Computed values

According to r2SCAN, Rh3 Si1 (I4/mcm, no. 140) has a dNN(Rh–Si) of 2.40 Å.
At the r2SCAN level, La13 Sc3 (Amm2, no. 38) shows a dNN(Sc–Sc) of 3.47 Å, a dNN(La–Sc) of 3.49 Å and a dNN(La–La) of 3.52 Å.